Simulation summary

Compound  Symmetry  Case  Theory  net Bader charge of helium [e]  V_Bader(He) [Å³]
Ta  P42/mnm, No. 136  diffusion of interstitial He, highest TS for [001] diffusion, He–Ta coordination number 5  r2SCAN  -0.21  4.0